Calculated properties

## monoclinic Au2 V1 (space group C2/m, monoclinic)
PET-OMAD-S (machine-learned potential) results
bulk modulus B: 173 GPa

## monoclinic Al2 Co1 Pt3 (space group Cm, monoclinic)
OFR2 results
net spin moment: 0.20 μ_B/atom

## tetragonal Ba1 O1 Sn1 Sr2 (space group P4/mmm, tetragonal)
DFT-PBEsol results
formation energy per atom: -1.54 eV per atom

## monoclinic ordered Hf1.5Ti1.5Al (space group P2_1/m, monoclinic), superlattice with 2/2 periodicity
MACE-MPA-0 (machine-learned potential) results
isotropic shear modulus μ (Hill approximation): 50.64 GPa
E_VRH: 133.4 GPa
Poisson's ratio (Hill): 0.317
v_L (polycrystal): 4.806 km s⁻¹
v_t (polycrystal): 2.487 km s⁻¹
Debye temperature Θ_D from the average sound velocity: 312.9 K

## tetragonal Ba2 Nb1 O6 Ta1 (space group P4/mmm, tetragonal), superlattice with 1/1 periodicity
DFT-PBEsol results
density of electronic states g(E) within roughly 0.4 eV on either side of the Fermi level: 0.242 states/eV per atom

## monoclinic Pb3 Se2 Sn1 Te2 (space group Cm, monoclinic)
DFT (r2SCAN) results
formation energy per atom: -0.52 eV per atom

## MoWAl10 (space group P312), 1 + 1 superlattice
mBEEF results
volume: 15.0 Å^3/atom

## hexagonal Nb1 S4 W1 (space group P-6m2, hexagonal)
rSCAN results
density of electronic states g(E) within roughly 0.4 eV on either side of the Fermi level: 0.369 states/eV per atom

## orthorhombic Ag1 Mg1 Sc2 (space group Cmcm, orthorhombic)
hybrid DFT (HSE06) results
density of electronic states g(E) within roughly 0.4 eV on either side of the Fermi level: 0.587 states/eV per atom

## monoclinic ordered Ta2.5Nb2.5Ru (space group P2/m, monoclinic), superlattice with 1/1 periodicity
DFT (r2SCAN) results
average distance from Ta to its 8 nearest neighbors: 2.821 Å
average distance from Nb to its 8 nearest neighbors: 2.821 Å

## orthorhombic La2 Mn1 Rh2 (space group Immm, orthorhombic)
DFT-PBEsol results
density of electronic states g(E) within roughly 0.4 eV on either side of the Fermi level: 0.846 states/eV per atom
electron spin polarization in an energy window around E_F: -28.25 %
maximum site-projected spin moment: 3.350 μB

## Sr2HgSn (space group P4/mmm)
hybrid DFT (HSE06) results
density of electronic states g(E) within roughly 0.4 eV on either side of the Fermi level: 0.314 states/eV per atom

## trigonal Hg3 S1 Se1 Te2 Zn1 (space group P3m1, trigonal), superlattice with 2/2 periodicity
hybrid DFT (HSE06) results
theoretical E_gap: 0.00 eV

## NaAgCdS2 (space group P3m1)
TPSS results
formation energy per atom: -0.59 eV per atom

## cubic scandium aluminate (space group Pm-3m, cubic)
DFT (r2SCAN) results
electron band mass: 0.64 mₑ

## CuIrAl4 (space group P4/mmm), 1 + 1 superlattice
BEEF-vdW results
formation energy per atom: -0.41 eV per atom